Within rev-vdW-DF2, a 2-atom ruthenium cluster supported on α-cristobalite SiO<sub>2</sub>(101) with Si-H groups at a coverage of 4.9 nm⁻² (lowest form found, including any reaction with the surface) (remark: the same calculation in r2SCAN+rVV10 missed its lab check; it reacts with the surface, and a lower structure may well be missing) is found to have an energy released per atom when isolated adatoms aggregate into the cluster (positive if exothermic) of 1.52 eV, an energy per metal atom referenced to the bulk phase of the metal of 3.36 eV and an E<sub>b</sub>/n relative to isolated gas-phase atoms (positive = bound) of 3.80 eV. Within GGA-PBEsol, Ta_4 on O-terminated TiN(111), O filling every site of the next N layer (lowest form found, unreacted with the surface) (remark: the same calculation in r2SCAN+rVV10 missed its lab check; a much lower form may have been missed; a larger cell may hold a lower, longer shape; rests on an intact structure that is metastable against reacting with the surface; an idealized termination) is found to have an energy released per atom when isolated adatoms aggregate into the cluster (positive if exothermic) of -0.26 eV, an E_(N−1) + E<sub>1</sub> − E<sub>N</sub> (adsorbed clusters and isolated adatom) of 0.71 eV, an energy per metal atom referenced to the bulk phase of the metal of 2.42 eV, an E<sub>b</sub>/n relative to isolated gas-phase atoms (positive = bound) of 6.52 eV and a splitting energy into 2-atom + 2-atom adsorbed clusters of 3.54 eV. Within rev-vdW-DF2, Bi5 cluster adsorbed on monolayer MoS<sub>2</sub> (lowest form found, unreacted with the surface) (remark: the same calculation in r2SCAN+rVV10 missed its lab check) is found to have an energy released per atom when isolated adatoms aggregate into the cluster (positive if exothermic) of 1.88 eV, an E_(N−1) + E<sub>1</sub> − E<sub>N</sub> (adsorbed clusters and isolated adatom) of 1.37 eV, an E<sub>b</sub>/n relative to isolated gas-phase atoms (positive = bound) of 2.30 eV and a splitting energy into 3-atom + 2-atom adsorbed clusters of 2.05 eV. Within r²SCAN+rVV10, Ti(0001)-supported Mo3 cluster (lowest form found, unreacted with the surface) (remark: this method missed its lab check; rests on an intact structure that is metastable against reacting with the surface; the slab's magnetism may be an artefact) is found to have an energy released per atom when isolated adatoms aggregate into the cluster (positive if exothermic) of 0.63 eV, an E_(N−1) + E<sub>1</sub> − E<sub>N</sub> (adsorbed clusters and isolated adatom) of 1.01 eV, an energy per metal atom referenced to the bulk phase of the metal of 1.31 eV and an E<sub>b</sub>/n relative to isolated gas-phase atoms (positive = bound) of 4.68 eV. Within HSE06+D3(BJ)//r²SCAN+rVV10, Ta_6/GaN(10-10) (clean surface) (lowest form found, unreacted with the surface) (remark: the same calculation in r2SCAN+rVV10 missed its lab check; a larger cell may hold a lower, longer shape; rests on an intact structure that is metastable against reacting with the surface; the flat form isn't level) is found to have an energy released per atom when isolated adatoms aggregate into the cluster (positive if exothermic) of 0.51 eV, an E<sub>b</sub>/n relative to isolated gas-phase atoms (positive = bound) of 6.41 eV and a splitting energy into 4-atom + 2-atom adsorbed clusters of 1.65 eV. a 2-atom Cu cluster on W(110) (lowest form found, unreacted with the surface) was studied in r²SCAN+rVV10 (remark: this method missed its lab check), where its energy released per atom when isolated adatoms aggregate into the cluster (positive if exothermic) equals 0.12 eV, its E_(N−1) + E<sub>1</sub> − E<sub>N</sub> (adsorbed clusters and isolated adatom) equals 0.23 eV, its energy per metal atom referenced to the bulk phase of the metal equals 0.09 eV and its E<sub>b</sub>/n relative to isolated gas-phase atoms (positive = bound) equals 4.04 eV. a 4-atom Pd cluster on monolayer WSe2 (lowest form found, unreacted with the surface) was studied in rev-vdW-DF2 (remark: the same calculation in r2SCAN+rVV10 missed its lab check), where its energy released per atom when isolated adatoms aggregate into the cluster (positive if exothermic) equals 0.35 eV, its E_(N−1) + E<sub>1</sub> − E<sub>N</sub> (adsorbed clusters and isolated adatom) equals 0.71 eV, its energy per metal atom referenced to the bulk phase of the metal equals 1.71 eV, its E<sub>b</sub>/n relative to isolated gas-phase atoms (positive = bound) equals 2.31 eV and its splitting energy into 2-atom + 2-atom adsorbed clusters equals 1.13 eV. a 4-atom In cluster on bare θ-TaN(0001), ending in Ta (lowest form found, unreacted with the surface) was studied in RPBE (remark: the same calculation in r2SCAN+rVV10 missed its lab check; a larger cell may hold a lower, longer shape), where its energy released per atom when isolated adatoms aggregate into the cluster (positive if exothermic) equals 0.22 eV, its E_(N−1) + E<sub>1</sub> − E<sub>N</sub> (adsorbed clusters and isolated adatom) equals 0.32 eV, its E<sub>b</sub>/n relative to isolated gas-phase atoms (positive = bound) equals 2.87 eV and its splitting energy into 2-atom + 2-atom adsorbed clusters equals 0.54 eV. a 4-atom Cu cluster on bare RuO2(110) (lowest form found, unreacted with the surface) was studied in r²SCAN+rVV10 (remark: this method missed its lab check; the slab's magnetism may be an artefact), where its energy released per atom when isolated adatoms aggregate into the cluster (positive if exothermic) equals 0.95 eV, its E_(N−1) + E<sub>1</sub> − E<sub>N</sub> (adsorbed clusters and isolated adatom) equals 1.46 eV, its energy per metal atom referenced to the bulk phase of the metal equals 0.73 eV, its E<sub>b</sub>/n relative to isolated gas-phase atoms (positive = bound) equals 3.41 eV and its splitting energy into 2-atom + 2-atom adsorbed clusters equals 0.77 eV. Within GGA-PBEsol, a 3-atom Bi cluster on Cu(111) (lowest form found, unreacted with the surface) (remark: the same calculation in r2SCAN+rVV10 missed its lab check) is found to have an energy released per atom when isolated adatoms aggregate into the cluster (positive if exothermic) of 0.30 eV, an E_(N−1) + E<sub>1</sub> − E<sub>N</sub> (adsorbed clusters and isolated adatom) of 0.54 eV and an E<sub>b</sub>/n relative to isolated gas-phase atoms (positive = bound) of 3.56 eV. Within HSE06+D3(BJ)//r²SCAN+rVV10, an adsorbed magnesium cluster of 4 atoms on clean α-Al<sub>2</sub>O<sub>3</sub>(0001) (lowest form found, unreacted with the surface) (remark: the same calculation in r2SCAN+rVV10 missed its lab check; the flat form isn't level) is found to have an energy released per atom when isolated adatoms aggregate into the cluster (positive if exothermic) of 0.26 eV, an E<sub>b</sub>/n relative to isolated gas-phase atoms (positive = bound) of 1.74 eV and a splitting energy into 2-atom + 2-atom adsorbed clusters of 1.26 eV. Within GGA-PBEsol, Rh_4/TaC(100) (clean surface) (lowest form found, unreacted with the surface) (remark: the same calculation in r2SCAN+rVV10 missed its lab check) is found to have an energy released per atom when isolated adatoms aggregate into the cluster (positive if exothermic) of 0.46 eV, an E_(N−1) + E<sub>1</sub> − E<sub>N</sub> (adsorbed clusters and isolated adatom) of 0.51 eV, an energy per metal atom referenced to the bulk phase of the metal of 0.62 eV, an E<sub>b</sub>/n relative to isolated gas-phase atoms (positive = bound) of 6.06 eV and a splitting energy into 2-atom + 2-atom adsorbed clusters of 0.54 eV. Within RPBE, Ru(0001)-supported Ni3 cluster (lowest form found, unreacted with the surface) (remark: the same calculation in r2SCAN+rVV10 missed its lab check) is found to have an energy released per atom when isolated adatoms aggregate into the cluster (positive if exothermic) of 0.20 eV, an E_(N−1) + E<sub>1</sub> − E<sub>N</sub> (adsorbed clusters and isolated adatom) of 0.43 eV, an energy per metal atom referenced to the bulk phase of the metal of 0.33 eV and an E<sub>b</sub>/n relative to isolated gas-phase atoms (positive = bound) of 3.80 eV. Within rev-vdW-DF2, Ta_3/InP(110) (clean surface) (lowest form found, including any reaction with the surface) (remark: the same calculation in r2SCAN+rVV10 missed its lab check; may include a change of the surface itself; an atom lies within the surface; it reacts with the surface, and a lower structure may well be missing) is found to have an energy released per atom when isolated adatoms aggregate into the cluster (positive if exothermic) of 1.58 eV, an energy per metal atom referenced to the bulk phase of the metal of 0.67 eV and an E<sub>b</sub>/n relative to isolated gas-phase atoms (positive = bound) of 7.58 eV. a 2-atom Co cluster on monolayer WS2 (lowest form found, unreacted with the surface) was studied in r²SCAN+rVV10 (remark: this method missed its lab check; rests on an intact structure that is metastable against reacting with the surface), where its energy released per atom when isolated adatoms aggregate into the cluster (positive if exothermic) equals 0.21 eV, its E_(N−1) + E<sub>1</sub> − E<sub>N</sub> (adsorbed clusters and isolated adatom) equals 0.42 eV and its E<sub>b</sub>/n relative to isolated gas-phase atoms (positive = bound) equals 2.35 eV. Within GGA-PBEsol, Au_3/ZrN(100) (clean surface) (lowest form found, unreacted with the surface) (remark: the same calculation in r2SCAN+rVV10 missed its lab check) is found to have an energy released per atom when isolated adatoms aggregate into the cluster (positive if exothermic) of 0.05 eV, an energy per metal atom referenced to the bulk phase of the metal of 0.46 eV and an E<sub>b</sub>/n relative to isolated gas-phase atoms (positive = bound) of 3.28 eV.